amorphous InGaZnO4 bearing 6.9 OH groups per square nanometer, F atom (bonded to B, and to Ga of the surface) of intact adsorbed BF3, coverage 0.86 per nm² | r²SCAN+rVV10 (remark: one small patch, and a learned potential made the glass; the surface is metastable, as it has a lower form; partly dissociated, with a bond stretched by over 18%; a bond of the surface opens) | bond length d(F-B): 1.58 Å | adsorbate–surface F–Ga bond length: 1.90 Å | height above the topmost non-hydrogen atom of the adsorbate-free surface: 0.5 Å